First-principles data

Crystal & Theory & Remark & Step-edge diffusion hop rate per path along the lower side of the step at 25 °C [s⁻¹] & Step-edge diffusion hop rate per path along the lower side of the step at 100 °C [s⁻¹] & Step-edge diffusion hop rate per path along the lower side of the step at 250 °C [s⁻¹] & Step-edge diffusion hop rate per path along the lower side of the step at 400 °C [s⁻¹] \\
\hline
adsorbed Mo monomer at a type-B step (triangular microfacet) on Ag(111) & transition-state theory on RPBE with r²SCAN+rVV10's prefactor & the same calculation in r2SCAN+rVV10 missed its lab check on barriers; the adatom is metastable, as it's lower once it enters or rearranges the surface & 9.8e+07 & 6.9e+08 & 6.4e+09 & 2.2e+10 \\
a single Ag adatom at a B step (with a triangular microfacet) of Ir(111) & transition-state theory on PBEsol with r²SCAN+rVV10's prefactor & the same calculation in r2SCAN+rVV10 missed its lab check on barriers & 27000 & 1e+06 & 6.2e+07 & 6.1e+08 \\
Fe monomer at a close-packed step on Pt(100) & transition-state theory on r²SCAN+rVV10 & this method missed its lab check on barriers & 0.10 & 60 & 84000 & 4.7e+06 \\
a single Bi adatom at an A step (with a square microfacet) of Rh(111) & transition-state theory on r²SCAN+rVV10 with PBEsol's prefactor & this method missed its lab check on barriers; the slab's magnetism may be an artefact & 85000 & 2.6e+06 & 1.2e+08 & 1.1e+09 \\
adsorbed Zr monomer at a type-B step (triangular microfacet) on Pd(111) & transition-state theory on PBEsol & the same calculation in r2SCAN+rVV10 missed its lab check on barriers; the adatom is metastable, as it's lower once it enters or rearranges the surface; the program warned about an electronic state & 520000 & 1.1e+07 & 3.5e+08 & 2.4e+09 \\
Cr monomer at a close-packed step on Cu(100) & transition-state theory on RPBE with r²SCAN+rVV10's prefactor & the same calculation in r2SCAN+rVV10 missed its lab check on barriers & 3.5e+08 & 2.2e+09 & 1.7e+10 & 5.4e+10 \\
single Ir adatom at a square-microfacet (A-type) step on the Ni(111) surface & transition-state theory on RPBE & the same calculation in r2SCAN+rVV10 missed its lab check on barriers & 77 & 10000 & 2.7e+06 & 6e+07 \\
adsorbed Pd monomer at a type-B step (triangular microfacet) on Au(111) & transition-state theory on r²SCAN+rVV10 & this method missed its lab check on barriers & 54000 & 1.8e+06 & 9.8e+07 & 8.9e+08 \\